DFT results

| Crystal | Symmetry | Case | Functional | Remark | Result | experiment |
|---|---|---|---|---|---|---|
| ordered Zr0.25Ti0.75O2 | P-4m2 | -1.2% biaxial strain in the (110) plane | GW (G0W0 from PBEsol) | - | calculated smallest direct gap 3.845 eV | - |
| Mn2PI | R-3m | - | DFT (PBE) | - | formation energy -0.2 eV/atom | - |
| HgBe2SeTe2 | I-4m2 | - | DFT (PBE) | without LO-TO splitting | highest zone-center phonon 482 cm-1 | - |
| Ag7In3 | P3m1 | +1.6% uniaxial strain along [0001] | LAK | - | density of states within about 0.2 eV of the Fermi level 0.317 states/eV per atom | - |
| ordered Ge0.5Si0.5O2 | Cmmm | -1% biaxial strain in the (100) plane | PET-OMAD-S (machine-learned potential) | - | volume 8 Å³/atom | - |
| VSnSe4 | P-3m1 | - | LDA (VWN) | - | density of states within about 0.2 eV of the Fermi level 0.457 states/eV per atom; spin polarisation near the Fermi level 62.66 %; largest spin moment on one atom 1.172 μB | - |
| ordered Sc0.5In0.5N | R-3m | -2% biaxial strain in the (10-10) plane | DFT (PBEsol) | - | energy relative to the unstrained cell 12.64 meV/atom; mean in-plane stress, positive in tension -8.821 GPa | - |
| AgCuAl2 | Fm-3m | - | DFT (PBE) | - | calculated band gap 0.0 eV | - |
| HfZrSi2O8 | I-4m2 | - | DFT (PBEsol) | - | hole mass (harmonic mean over directions) 2.323 m_e | - |
| Sr2TiN2Br2 | I4/mmm | at 15 GPa | SevenNet-l3i5+D3(BJ) (machine-learned potential) | - | volume 17 Å³/atom | - |
| Ba2Mn2Sb2O | P6_3/mmc | +1% biaxial strain in the (0001) plane | DFT (PBEsol) | - | magnetic moment 1.4 μB/atom | - |
| HfZr2NbO8 | Pmm2 | - | DFT (PBE) | - | volume 11 Å³/atom | - |
| MoRh | R-3m | - | r2SCAN meta-GGA | - | calculated band gap 0.0 eV | MoRh (phase not stated): band gap = 0 eV (a metal, no gap) |
| Sc2InN3 | C2/m | -0.75% uniaxial strain along [001] | DFT (PBEsol) | - | lattice constant a 16.62 Å; lattice constant b 3.218 Å; lattice constant c 5.518 Å; density 5.875 g/cm³; mean distance to the nearest neighbour 2.230 Å; shortest distance from In to its first shell of neighbours 2.287 Å | - |
| Fe7Co4Ni3 | P4/mmm | -2.25% uniaxial strain along [001], other dimensions held | DFT (PBEsol) | - | mean distance to the nearest neighbour 2.409 Å; shortest distance from Ni to its first shell of neighbours 2.410 Å; longest distance from Ni to its first shell of neighbours 2.854 Å | - |
| TaNbFe4In2 | R-3m | +2.4% biaxial strain in the (0001) plane, other dimensions held | revPBE | doubtful | density of states within about 0.2 eV of the Fermi level 0.271 states/eV per atom | - |